{"compound": "Sc6IrPt5", "space_group": "Cmmm", "method": "r2SCAN meta-GGA", "volume [A^3/atom]": 18}
{"compound": "monoclinic Hg3SbI3", "space_group": "Pm", "method": "r2SCAN+rVV10", "volume [A^3/atom]": 37}
{"compound": "hexagonal lithium zinc antimonide", "method": "r2SCAN meta-GGA", "volume [A^3/atom]": 20}
{"compound": "triclinic TlSnVF6", "space_group": "P1", "method": "r2SCAN+U", "volume [A^3/atom]": 16}